Calculated properties

r²SCAN run on Σ5 (310)[001] symmetric tilt grain boundary in diamond-cubic Si (remark: from thin grains and few k-points, so it can be tenths of an eV off) finished: E_HOMO − E_VBM,bulk = -0.22 eV, lowest empty level relative to the bottom of the bulk conduction band = 0.11 eV